Computed values

an O vacancy near the interface of monoclinic HfO2(001) on amorphous SiO2, 0.5 Å into the monoclinic HfO2 from interface 2, at a site bonded to 2 Hf + 1 Si by TASK (remark: one site in one model; the same calculation in HSE06 missed its lab check) -> transition level above valence band of monoclinic HfO2 (0/-1) 4.84 eV, transition level above valence band of monoclinic HfO2 (-1/-2) 5.47 eV